Computed values

cubic Mg2YAg(1 1 0) surface in F-43m, film thickness 5.0 Å / DFT (PBEsol) / calculated band gap: 0.00 eV
MnPt2Zn8 in Immm, (010) surface, 7.0 Å film / r2SCAN meta-GGA (remark: not the ground state) / work function: 4.37 eV
B4PAs2Sb in R3m, (11-20) surface, 8.5 Å film / r2SCAN meta-GGA / calculated band gap: 0.51 eV
delta′-Ti2N in I41/amd, (101) surface, 3.7 Å film / DFT (PBEsol) / surface energy: 2.64 J/m²